DFT results

r²SCAN+rVV10 predicts that trigonal Ta₂CSeTe in #156 has a density of states within about 0.2 eV of the Fermi energy of 0.189 states/eV per atom.
MS1 predicts that trigonal V₄Mo₃Os₂ in #164 (at 8 GPa) has a density of states within about 0.2 eV of the Fermi energy of 0.555 states/eV per atom.
r²SCAN+rVV10 predicts that trigonal Co₃AgAl₄ in #156 has a density of states within about 0.2 eV of the Fermi energy of 0.473 states/eV per atom, a spin polarization near E_F of -35.73 %, a G_VRH of 44.18 GPa, a VRH Young's modulus of 118.9 GPa, a C11 of 188.7 GPa and a C12 of 123.7 GPa.
r2SCAN gives RuAg2Cu3 in P3m1 a density of states within about 0.2 eV of the Fermi energy of 0.464 states/eV per atom and a spin polarization near E_F of -4.29 %.
MS-B86bl predicts that WCrFe in Imma has a density of states within about 0.2 eV of the Fermi energy of 1.064 states/eV per atom.
r²SCAN+rVV10 gives trigonal SnZrMoSe₆ in #156 a density of states within about 0.2 eV of the Fermi energy of 0.226 states/eV per atom.
r2SCAN predicts that hexagonal RaIrNiSe₆ in #187 (remark: doubtful: the cell's symmetry or starting geometry may have kept it from a lower structure) has a density of states within about 0.2 eV of the Fermi energy of 0.431 states/eV per atom.
LDA gives tetragonal Nb₅Ru in #123 a density of states within about 0.2 eV of the Fermi energy of 0.757 states/eV per atom.
HSE06 gives orthorhombic Co₃NP in #63 a density of states within about 0.2 eV of the Fermi energy of 0.202 states/eV per atom.
rSCAN gives cubic NbNi₂Si in #225 a density of states within about 0.2 eV of the Fermi energy of 0.471 states/eV per atom and an avg. Fermi velocity v_F of 4.790 10⁵ m/s.
optPBE-vdW gives monoclinic CuIrCl₆ in #12 a density of states within about 0.2 eV of the Fermi energy of 1.089 states/eV per atom.
r2SCAN gives orthorhombic Ge₃C in #44 a density of states within about 0.2 eV of the Fermi energy of 0.061 states/eV per atom.
r2SCAN predicts that rhombohedral Ti₂Nb₅ in #166 has a density of states within about 0.2 eV of the Fermi energy of 1.608 states/eV per atom.
HSE06 gives In in I4/mmm a density of states within about 0.2 eV of the Fermi energy of 0.358 states/eV per atom and an avg. Fermi velocity v_F of 18.20 10⁵ m/s.
SCAN predicts that orthorhombic Mn₃PtNi₂ in #65 (remark: not the ground state) has a density of states within about 0.2 eV of the Fermi energy of 0.330 states/eV per atom, a spin polarization near E_F of -3.47 % and a maximum spin magnetic moment on a single atom of 3.825 μB.
PBEsol gives Sc2Zn5Pb in Amm2 (remark: doubtful: the average over energy may be far from the value at the Fermi level itself, and can even change the other way) a density of states within about 0.2 eV of the Fermi energy of 0.432 states/eV per atom.
LDA gives CoRu2Ni in P4/mmm a density of states within about 0.2 eV of the Fermi energy of 1.453 states/eV per atom, an avg. Fermi velocity v_F of 3.079 10⁵ m/s, a spin polarization near E_F of -4.23 % and a maximum spin magnetic moment on a single atom of 0.622 μB.
r2SCAN predicts that orthorhombic Zr₃Ta₃Ir₂ in #25 has a density of states within about 0.2 eV of the Fermi energy of 0.729 states/eV per atom.
r2SCAN gives orthorhombic CoRu₂ in #63 (in the CoNi₂ lattice) a density of states within about 0.2 eV of the Fermi energy of 0.930 states/eV per atom, a G_VRH of 286.4 GPa, a VRH Young's modulus of 745.7 GPa, a ν_VRH of 0.302, a longitudinal wave speed c_L in a polycrystal of 8.601 km s⁻¹ and a shear sound speed (polycrystalline) of 4.582 km s⁻¹.
PBEsol predicts that Heusler MnNi2Sb in Fm-3m (+2% uniaxial strain along [001]) has a density of states within about 0.2 eV of the Fermi energy of 0.547 states/eV per atom, an avg. Fermi velocity v_F of 4.532 10⁵ m/s, a spin polarization near E_F of -9.87 %, a maximum spin magnetic moment on a single atom of 3.485 μB, a ΔE vs. the undeformed cell of -0.279 meV/atom and a stress along the uniaxial loading direction (positive for tension) of -0.073 GPa.
r2SCAN predicts that monoclinic Mo₂TaNbAs₆ in #8 has a density of states within about 0.2 eV of the Fermi energy of 0.410 states/eV per atom.
PBEsol gives tetragonal Fe₂PtAlC in #123 a density of states within about 0.2 eV of the Fermi energy of 0.802 states/eV per atom, a spin polarization near E_F of -27.78 %, a maximum spin magnetic moment on a single atom of 1.396 μB and an orbital magnetic moment of the most magnetic element of -0.013 μB.
PBEsol gives hexagonal YIr₂In in #194 (in the YNi₂In lattice) a density of states within about 0.2 eV of the Fermi energy of 1.103 states/eV per atom.
LDA predicts that orthorhombic TiPd₃ in #59 ((001) plane strained biaxially by +3%) (remark: doubtful: the average over energy may be far from the value at the Fermi level itself, and can even change the other way) has a density of states within about 0.2 eV of the Fermi energy of 0.540 states/eV per atom.